| Formula | Space group | Case | Theory | Result |
|---|---|---|---|---|
| AlZn₃Y₄ | R3̄m | Mg dopant on a Zn site (site 2 of 2), 16.7% Mg-doped | r²SCAN | lattice constant a 5.092 Å; lattice constant c 25.00 Å; mean distance from the doped site to its 8 nearest neighbours 3.184 Å; change in volume per atom 2.120 % |
| ordered Sc₂CS₀.₅Se₀.₅ | P6̄m2 | P dopant on a C site, 1/8 substitution | r²SCAN | lattice constant a 3.517 Å; lattice constant c 12.14 Å; mean distance from the doped site to its 6 nearest neighbours 2.515 Å; change in volume per atom 2.535 % |
| InZr₃N₂ | P6₃/mmc | O dopant on a N site, 1/12 substitution | r²SCAN | lattice constant a 3.251 Å; lattice constant c 20.45 Å; mean distance from the doped site to its 6 nearest neighbours 2.344 Å; change in volume per atom -0.070 % |
| C54 titanium disilicide | - | Ru dopant on a Ti site, 1/12 substitution | r²SCAN | lattice constant a 4.748 Å; lattice constant b 8.197 Å; lattice constant c 8.511 Å; mean distance from the doped site to its 10 nearest neighbours 2.664 Å; change in volume per atom -1.107 % |
| CrRbSe₂ | R3̄m | - | r²SCAN | lattice constant a 3.862 Å; lattice constant c 23.09 Å; density 4.936 g/cm³; mean distance to the nearest neighbour 2.787 Å; shortest distance between two atoms 2.594 Å |
| La5Cu4Zn | P4/mmm | - | r²SCAN | lattice constant a 3.660 Å; lattice constant c 18.45 Å; density 6.814 g/cm³; mean distance to the nearest neighbour 3.166 Å; shortest distance between two atoms 3.156 Å |
| Hf4SnSe8Te2 | P3m1 | - | r2SCAN+D3(BJ) | lattice constant a 3.806 Å; lattice constant c 31.73 Å |
| Al4N2PAs | P3m1 | - | r²SCAN | lattice constant a 3.526 Å; lattice constant c 11.51 Å |